Computed values

HSE06 gives MnGe₂SeTe₂ (#156) (remark: not the ground state; doubtful: the gap is so narrow that the bands may be inverted) a mean electron mass of 0.18 electron masses. r2SCAN predicts that Pb₅ZnSe₆ (#12) has a mean electron mass of 0.24 electron masses. r2SCAN predicts that Rb2SrMgBi2 (P-4m2) has a mean electron mass of 0.12 electron masses. HLE16 gives Fr₂TlInCl₆ (#225) a mean electron mass of 0.54 electron masses. r²SCAN+D3(BJ) gives KHBr₂ (#166) a mean electron mass of 0.43 electron masses. GLLB-SC gives Sr₃AsBr₃ (#221) a mean electron mass of 0.46 electron masses. BLYP+U gives CoIr₃Sb₄S₄ (#146) a mean electron mass of 0.54 electron masses. rVV10 gives InGa₅Se₆ (#8) a mean electron mass of 0.13 electron masses. LDA predicts that Ba₂GaTaO₆ (#123) (remark: doubtful) has a mean electron mass of 0.42 electron masses. MS0 gives ordered InP₀.₇₅As₀.₂₅ (#156) a mean electron mass of 0.06 electron masses. r2SCAN predicts that AgAsSnS₄ (#74) has a mean electron mass of 0.35 electron masses. r²SCAN+D3(BJ) gives CaZn₃O₄ (#38) a mean electron mass of 0.26 electron masses. r2SCAN predicts that MgAl₂GeN₄ (#82) has a mean electron mass of 0.29 electron masses. r²SCAN+SOC gives As₂S₂Te (#160) a mean electron mass of 0.45 electron masses. r2SCAN predicts that Mg₂GeS₄ (#227) has a mean electron mass of 0.16 electron masses. LDA+SOC predicts that Ca2CdZn3Se6 (P3m1) has a mean electron mass of 0.12 electron masses.